DFT results

Q: What does r2SCAN give for La dissolved interstitially in a-SiCN:H with 21% H (q = +1, cell-to-cell mean) (remark: the glass is a bond-switching model)?
A: The Bader charge of La at the highest-energy point of the migration path is 1.88 e, the total magnetization at the diffusion saddle point is 0.0 μ_B, the shortest interatomic distance to La at the migration transition state is 2.28 Å and the strain energy of the amorphous host at the migration saddle point is 3.93 eV.

Task: estimate the HSE06 on r2SCAN+rVV10 geometries result for the tetragonal (P42/nmc) phase of ZrO₂ doped with Ga on 12.5% of cation sites, with 3.12% of the O sites vacant for charge compensation (on a (001) polar-phase template at -2% epitaxial strain, in its own energetically favored orientation, one Zr₂₈Ga₄O₆₂ quasirandom configuration) (remark: the same calculation in r2SCAN+rVV10 missed its lab check; the tetragonal cell is distorted, and is tetragonal only on average).
Answer: excess energy over the monoclinic thin film 10.0 meV per formula unit

Q: What does LAK on r2SCAN geometries give for an O atom (bonded to 1 In and 3 Zn; 3.23 Å from the defect) at an O vacancy (charge 0; the missing O was bonded to 2 In and 1 Zn; nearest metals In at 2.0 Å, In at 2.1 Å, Zn at 2.6 Å, Zn at 2.8 Å and Zn at 3.4 Å) in amorphous InZnO_x (In/Zn = 1/3) (remark: such values missed their lab check; a learned potential made the glass; it may ionize in a larger cell)?
A: The ¹⁷O QCC (C_Q) is 1.93 MHz.

Q: What does r2SCAN give for the Mg-C pair (Mg_Al–C_O) in alpha-Al₂O₃ (most favourable atomic arrangement for each defect charge) (remark: the supercell may bias an open shell's anisotropy; not checked against measurements)?
A: The slope of defect formation energy vs. (001) biaxial tensile strain, charge state -1, Fermi level at VBM is -311 meV/%, the dE_f/dε for uniaxial stress ∥ [100] (ε > 0 in tension, q = -1, E_F = E_VBM, min. over orientations) is -139 meV/% and the max ∂E_form/∂ε for [100] uniaxial stress, tension positive, maximum taken over orientations, charge state q = -1, ε_F = VBM is -82 meV/%.

Task: estimate the HSE06 result for a Ge atom (bonded to 1 H at 1.68 Å, 1 Si at 2.37 Å and 2 Ge at 2.40 to 2.41 Å; bonded to the added H; 7.5 Å into the Si0.5Ge0.5 from the other interface) at interstitial H (charge +1; 8.2 Å into the Si0.5Ge0.5 from the interface) in a stack of heteroepitaxial Si₀.₅Ge₀.₅ on Si(001) constrained to the substrate's in-plane lattice constant (remark: one small model of the interface).
Answer: IAO partial charge on Ge in the ground state 0.18 e

Q: What does r2SCAN+rVV10 on rev-vdW-DF2 geometries give for an ordered monolayer of the thiol C7H8S (R-SH → RS* + H*, R = benzyl, H* on a surface anion) on adsorbate-free AlN(101̄0) (2-molecule cell, 2.59 molecules/nm²) (remark: this kind of calculation missed its lab check; such changes were mostly too negative)?
A: The work function change upon coating (vacuum level shift, no band bending) is -0.89 eV.

Q: What does r2SCAN on HSE06 geometries give for the O-Ti pair (Oᵢ–Ti_Zr) in baddeleyite (ZrO₂) (charge +1, spin 1/2, about C1 symmetry, nucleus: O with 2 Zr at 2.06 to 2.08 Å and 1 Ti at 2.10 Å, 3.2 Å from the atom with the most spin) (remark: the sign means little, as η is near 1)?
A: The ¹⁷O C_Q is -1.61 MHz.

Q: What does rev-vdW-DF2 give for transfer of CH₂CHCH₂ from adsorbed Rh(CH₂CHCH₂) to the Rh(100) surface, leaving a Rh adatom (remark: an earlier saddle may be higher)?
A: The d(Rh–C) at the transition state for the bond being cleaved is 3.46 Å, the abs(ν_imag) at the TS, rigid slab is 99 cm-1, the net QTAIM charge on the adsorbate in the transition state is -0.21 e and the ΔE_ZPE‡ for the forward reaction is -0.03 eV.